{"compound": "Ag2VAsO6", "space_group": "P-1", "system": "point defect Ge(As), 1 in 4", "method": "PBEsol", "ΔE_sub [eV]": -0.2}
{"compound": "TaWMoP3", "space_group": "Pmm2", "system": "neutral Ta vacancy (site 2 of 2), 48-atom cell", "method": "optB88-vdW", "density of states within about 0.4 eV of the Fermi energy [states/eV per atom]": 0.396}
{"compound": "Cs3RbNi2Bi4", "space_group": "Amm2", "method": "HSE06", "remark": "doubtful: it includes the strain energy of another functional's geometry", "mixing energy relative to Cs2NiBi2 and Rb2NiBi2 in the Cmcm structure [meV atom⁻¹]": -6.435}
{"compound": "Fe2Co3Pt5", "space_group": "P4/mmm", "system": "Ir substituting for Pt (site 1 of 3), 10% Ir", "method": "PBEsol", "cell length a [Å]": 2.670, "c [Å]": 18.39, "⟨d⟩ from the doped site to its 12 NNs [Å]": 2.622, "relative change in volume per atom [%]": -0.336}
{"compound": "(100) LaCu3P2 surface", "space_group": "C2/m", "system": "13.2 Å film", "method": "PBEsol", "γ_surf [J/m²]": 1.6}
{"compound": "RbCrCl3", "space_group": "C2/c", "method": "HSE06", "remark": "not the ground state", "shortest nearest-neighbor distance [Å]": 2.380}
{"compound": "(010) CuInS2 surface", "space_group": "Pna2_1", "system": "15.5 Å film", "method": "LDA", "E_vac − E_CBM [eV]": 4.9, "experimental value": "CuInS2 (chalcopyrite, I-42d): electron affinity 4.04 eV"}
{"compound": "(100) Ca2Pd6Sb surface", "space_group": "C2/m", "system": "14.2 Å film", "method": "HSE06", "calculated band gap [eV]": 0.0}